We ran DFT (r2SCAN) on Pt substituting for Ag in Ag (Fm-3m) (3.7% Pt) and found that its lattice parameter along the a axis is 4.099 Å, its average distance from the impurity site to the 12 nearest atoms is 2.886 Å and its volume change per atom is -0.436 %. When Mg at the Ti position (MgTi) (next to 4 Al and 8 Co) in orthorhombic Ti2NbCo6Al3 (Pmm2) (site fraction 1/8) is calculated with DFT (r2SCAN), the lattice parameter along the a axis is 3.797 Å, the unit-cell parameter b is 3.920 Å, the lattice parameter c is 10.05 Å, the average distance from the impurity site to the 12 nearest atoms is 2.599 Å and the volume change per atom is -0.026 %. We ran DFT (r2SCAN) on Ge substituting for As (site 1 of 3) in Ga8PAs7 (Fmm2) (1 in 21) and found that its lattice parameter along the a axis is 7.980 Å, its unit-cell parameter b is 15.92 Å, its lattice parameter c is 11.29 Å, its average distance from the impurity site to the 4 nearest atoms is 2.413 Å and its volume change per atom is 0.037 %. We ran r2SCAN+D3(BJ) on trigonal Hf2PtS6 (P-3m1) and found that its lattice parameter along the a axis is 3.596 Å and its lattice parameter c is 16.98 Å. When Cu at the Ni position (CuNi) in tetragonal ScPd2Ni (P4/mmm) (dopant: Cu, 12.5%) is calculated with DFT (PBEsol), the lattice parameter along the a axis is 3.901 Å, the lattice parameter c is 3.775 Å, the average distance from the impurity site to the 12 nearest atoms is 2.741 Å and the volume change per atom is 0.216 %. We ran DFT (r2SCAN) on Ga at the Mg position (Ga(Mg)) in orthorhombic MgVO3 (Cmcm) (site fraction 1/6) and found that its lattice parameter along the a axis is 5.247 Å, its unit-cell parameter b is 10.08 Å, its lattice parameter c is 5.245 Å, its average distance from the impurity site to the 5 nearest atoms is 1.936 Å and its volume change per atom is 0.014 %. When Pb at the Sb position (PbSb) in tetragonal CaPt7Sb2P2 (I4/mmm) (site fraction 1/4) is calculated with DFT (r2SCAN), the lattice parameter along the a axis is 3.937 Å, the lattice parameter c is 29.41 Å, the average distance from the impurity site to the 5 nearest atoms is 2.818 Å and the volume change per atom is 0.578 %. When tetragonal Hf2Ir2CoNiGa2 (P-4m2) is calculated with DFT (PBEsol), the lattice parameter along the a axis is 4.351 Å, the lattice parameter c is 6.155 Å, the crystal density is 14.23 g/cm3, the avg. NN distance rNN is 2.663 Å and the average distance d_avg from Ga to the 8 nearest atoms is 2.665 Å. When Pb at the Al position (PbAl) in cubic Cu3Al (Pm-3n) (site fraction 1/8) is calculated with DFT (r2SCAN), the lattice parameter along the a axis is 4.658 Å, the average distance from the impurity site to the 12 nearest atoms is 2.763 Å and the volume change per atom is 3.184 %. When Nb substituting for Ti in ilmenite NiTiO3 (R-3) (1 in 8) is calculated with DFT (r2SCAN) (remark: not the ground state), the lattice parameter along the a axis is 5.043 Å, the lattice parameter c is 13.79 Å, the average distance from the impurity site to the 6 nearest atoms is 2.010 Å and the volume change per atom is 1.203 %. When Cd5ZnO6 (C2/m) is calculated with DFT (r2SCAN), the lattice parameter along the a axis is 5.679 Å, the unit-cell parameter b is 9.861 Å, the lattice parameter c is 5.672 Å, the crystal density is 8.021 g/cm3, the avg. NN distance rNN is 2.244 Å and the ∠(a, c) of the conventional cell is 109.4 deg. We ran hybrid DFT (HSE06) on tetragonal ordered Hg0.6Zn0.4Te (I-4m2) and found that its lattice parameter along the a axis is 4.516 Å, its lattice parameter c is 32.06 Å, its crystal density is 6.962 g/cm3, its avg. NN distance rNN is 2.742 Å and its shortest interatomic distance is 2.687 Å.